Compound  Case  Functional  Remark  Gibbs energy barrier at 25 °C (largest rise from the reactants or any minimum reached first) [kJ/mol]
HCl-mediated Ge–O bond scission in the GeO2 model cluster Ge(OH)F2-OGe(OH)3 in water  3 extra explicit H2O, [preassociated etchant] = 1 M, associative alternative to the lowest-energy path found  r²SCAN-D4/SMD//B3LYP-D4  this method missed its lab check  29.8